Simulation summary

Within PBEsol, ordered ZnSiSb0.5P0.5As (space group C2, #5) is found to have a mean electron effective mass of 0.15 m_e.

AgCd2AlS4 (space group I-42m) was studied in TASK, where its mean electron effective mass equals 0.26 m_e.

Within r2SCAN, Cd3BeTe3S (space group R3m, #160) is found to have a mean electron effective mass of 0.15 m_e.

Within r2SCAN, Ca2Sr2Sb2Te (space group I4/mmm, #139) (remark: doubtful) is found to have a mean electron effective mass of 0.34 m_e.

Al2LuYO6 (space group P-3m1, #164) (+2% uniaxial strain along [1-100], other dimensions held) was studied in PBEsol, where its mean electron effective mass equals 0.37 m_e.

AlGa2B2As5 (space group Cm, #8) (-1% biaxial strain in the (010) plane) was studied in AK13 (remark: doubtful), where its mean electron effective mass equals 0.41 m_e.

TiMnCu2S4 (space group Fmm2, #42) was studied in r2SCAN, where its mean electron effective mass equals 0.79 m_e.

Within HSE06, Zn5MgSe2Te4 (space group P3m1, #156) (-1.2% biaxial strain in the (0001) plane) is found to have a mean electron effective mass of 0.15 m_e.